Calculated properties

Q: What does HSE06-D3(BJ)//r2SCAN+rVV10 give for the reaction O-H* + TiCl4 → O-TiCl3* + HCl (first ligand exchange) on amorphous InGaZnO4 with 6.9 OH/nm² (1.16 nm² surface cell) (remark: not checked against measurements; one patch of a glass that a learned potential made; other bonds change too)?
A: The reaction energy (from the separated reactants to the separated products) is -1.53 eV, the reaction energy (from the separated reactants to the adsorbed products, before desorption) is -1.58 eV and the desorption energy of the gaseous product is 0.05 eV.

Q: What does ωB97M-V//r2SCAN+rVV10 give for the reaction Si-H* + Ru(C6H6)(chd) → Si-Ru(chd)(C6H6·H)* (Ru(C6H6)(chd) = (benzene)(1,3-cyclohexadiene)ruthenium) on 2×1-reconstructed Si(100) with both atoms of each dimer terminated by one H apiece (1.18 nm² supercell) (remark: not checked against measurements)?
A: The reaction energy (from the separated reactants to the adsorbed products) is -0.72 eV.

Q: What does RPBE//rev-vdW-DF2 give for the reaction W((CH3)3CN)(N(CH3)2)* → W((CH3)3CN)* + N(CH3)2* on Si-terminated tetragonal WSi2(112) (remark: this method puts whole depositions too far uphill)?
A: The reaction energy (each species adsorbed separately) is -0.54 eV.

Task: estimate the r2SCAN+rVV10//rev-vdW-DF2 result for the reaction CH2CH2OH* → CH2CHOH* + H* on Rh(111) (remark: not checked against measurements; the slab's lower magnetic state isn't used).
Answer: reaction energy (each species adsorbed separately) -0.35 eV

Q: What does HSE06-D3(BJ)//r2SCAN+rVV10 give for the reaction O-H* + Hf(NMe2)4 → O-Hf(NMe2)3* + HNMe2 (Hf(NMe2)4 = tetrakis(dimethylamido)hafnium) at a full inhibitor layer of methoxytrimethylsilane (bound by SiMe3(OMe) + H* → SiC3H9* + CH4O; 2.5 per nm²) on amorphous HfO2 with 6.7 OH/nm² (1.19 nm² supercell) (remark: not checked against measurements; a surface atom is drawn up, over an unknown barrier; one patch of a glass that a learned potential made)?
A: The reaction energy (from the separated reactants to the adsorbed products) is -0.51 eV and the reaction energy (from the separated reactants to the separated products) is -0.20 eV.

Q: What does r2SCAN+rVV10 give for the reaction PhSH → SPh* + H* (by S-H scission, opening one of the surface's Si-O bonds; PhSH = benzenethiol) on methyl-terminated amorphous SiO2 with residual OH (2.8 Si-CH3 and 1.4 OH per nm²), a model of SiOCH (1.45 nm² supercell) (remark: not checked against measurements; one patch of a glass that a learned potential made; the slab may have a lower form)?
A: The reaction energy (from the separated reactants to the adsorbed products) is -1.23 eV.

Task: estimate the r2SCAN+rVV10//rev-vdW-DF2 result for scission of surface-bound WO(CH3)Cl3 into surface-bound WOCl3 and CH3 on W(110) (remark: this method puts whole depositions too far uphill).
Answer: reaction energy (each species adsorbed separately) -1.17 eV

Task: estimate the rev-vdW-DF2 result for N2H4* → NH2NH* + H* on Ru(0001) precovered with 5.9 NH/nm² (surface cell area 1.02 nm²) (remark: not checked against measurements).
Answer: reaction energy (each species adsorbed separately) -0.59 eV